DFT results

Formula & Symmetry & Functional & Energy of mixing from ZnSnAsSb and ZnSnBiSb in the Cc structure [meV/atom] \\
\hline
Zn$_{2}$Sn$_{2}$BiAsSb$_{2}$ & P1 & r2SCAN & 8.621 \\